Calculated properties

Nb₄GaS₈ in F-43m, #216
functional: vdW-DF3-opt2
Nb spin magnetic moment ms: 0.00 Bohr magnetons

A15 AlNb₃ in Pm-3n, #223
functional: r²SCAN0
Nb spin magnetic moment ms: 0.37 Bohr magnetons